Simulation summary

* Ru$_{2}$CuP$_{2}$I$_{2}$ (space group F$\bar{4}$3m): rSCAN density of states within about 0.4 eV of the Fermi energy 0.403 states/eV per atom
* CrNb$_{3}$Hf$_{3}$N$_{7}$ (space group Cm): SCAN density of states within about 0.4 eV of the Fermi energy 0.231 states/eV per atom
* TiVO4 (space group Pmn21): GGA-PBE density of states within about 0.4 eV of the Fermi energy 0.343 states/eV per atom, spin polarisation near the Fermi level 94.54 %, maximum site-projected spin moment 0.998 μ_B
* Pd2TeSeS2 (space group P21, no. 4), external pressure of 4 GPa: GGA-PBE density of states within about 0.4 eV of the Fermi energy 0.550 states/eV per atom
* PbSi2S (space group Cm), at 1.5 GPa: DFT-LDA density of states within about 0.4 eV of the Fermi energy 0.268 states/eV per atom
* ZrNbSi$_{2}$O$_{8}$ (space group P$\bar{4}$m2): GGA-PBEsol (remark: doubtful) density of states within about 0.4 eV of the Fermi energy 0.222 states/eV per atom
* NiGe (space group Pnma), lattice parameters set to PtGe values: GGA-PBE density of states within about 0.4 eV of the Fermi energy 0.457 states/eV per atom
* ordered NiGe$_{0.125}$Si$_{0.875}$ (space group Cm), +1.6% (001) biaxial strain, out-of-plane dimension fixed: r²SCAN density of states within about 0.4 eV of the Fermi energy 0.293 states/eV per atom, ⟨σ$_{∥}$⟩ (tension positive) 5.571 GPa
* Zr$_{2}$TiGe (space group R$\bar{3}$m): revPBE (remark: not the ground state) density of states within about 0.4 eV of the Fermi energy 1.113 states/eV per atom, maximum site-projected spin moment 0.755 μ_B
* WTi$_{3}$Ge$_{8}$ (space group Amm2): r²SCAN density of states within about 0.4 eV of the Fermi energy 0.521 states/eV per atom
* YTaAg2Cu8 (space group R3m), -2% biaxial strain in the (0001) plane: GGA-PBE density of states within about 0.4 eV of the Fermi energy 0.433 states/eV per atom, energy relative to the unstrained structure 9.413 meV/atom, ⟨σ$_{∥}$⟩ (tension positive) -5.151 GPa
* ZrNb5CN5 (space group P3m1), +1% uniaxial strain along [11-20]: r²SCAN density of states within about 0.4 eV of the Fermi energy 0.263 states/eV per atom, energy relative to the unstrained structure 1.416 meV/atom, applied uniaxial stress (σ > 0 for tension) 4.482 GPa
* L12 Sn$_{3}$La: GGA-PBE density of states within about 0.4 eV of the Fermi energy 0.503 states/eV per atom
* TiSi$_{5}$C$_{5}$Sn (space group Pm): GGA-PBE density of states within about 0.4 eV of the Fermi energy 0.242 states/eV per atom
* NiIrTi$_{2}$Si$_{2}$ (space group P2$_{1}$/m), +0.75% [001] uniaxial strain: r²SCAN (remark: doubtful: the average over energy may be far from the value at the Fermi level itself, and can even change the other way) density of states within about 0.4 eV of the Fermi energy 0.611 states/eV per atom
* ordered NbAs$_{0.5}$P$_{0.5}$ (space group Pc): r²SCAN density of states within about 0.4 eV of the Fermi energy 0.237 states/eV per atom, energy difference ΔE with respect to the Cc ordered configuration 12.79 meV/atom
* Ru$_{6}$La$_{2}$SiGe$_{3}$ (space group P$\bar{6}$m2), biaxial ε$_{∥}$ = -1.2%, (0001) plane: GGA-PBE density of states within about 0.4 eV of the Fermi energy 0.888 states/eV per atom, ⟨σ$_{∥}$⟩ (tension positive) -2.977 GPa
* Mo$_{3}$NbS$_{8}$ (space group Imm2), biaxial ε$_{∥}$ = -1%, (001) plane: r2SCAN+rVV10 (remark: doubtful) density of states within about 0.4 eV of the Fermi energy 0.227 states/eV per atom
* Sn2Si4C5Ge (space group Pm), -0.5% uniaxial strain along [100]: DFT-LDA density of states within about 0.4 eV of the Fermi energy 0.082 states/eV per atom
* TiMo2ReS8 (space group Imm2), +1% uniaxial strain along [100], other dimensions held: GFN1-xTB (tight binding) (remark: doubtful: it relaxed to a cell whose proportions differ from the given one's by over 8%) density of states within about 0.4 eV of the Fermi energy 0.288 states/eV per atom, energy relative to the unstrained structure 0.711 meV/atom, applied uniaxial stress (σ > 0 for tension) 1.304 GPa
* Li$_{3}$InO$_{2}$ (space group Cmme): SCAN density of states within about 0.4 eV of the Fermi energy 0.147 states/eV per atom
* Cu (space group Fm-3m): GGA-PBE density of states within about 0.4 eV of the Fermi energy 0.318 states/eV per atom, highest zone-center phonon frequency of the computed cell 238.2 cm⁻¹
* CoWSi (space group Amm2), +1.6% [010] uniaxial strain: rSCAN density of states within about 0.4 eV of the Fermi energy 0.561 states/eV per atom
* ordered Sn$_{0.25}$Ge$_{0.75}$ (space group P$\bar{4}$m2), P$\bar{4}$m2 ordering: DFT-LDA density of states within about 0.4 eV of the Fermi energy 0.083 states/eV per atom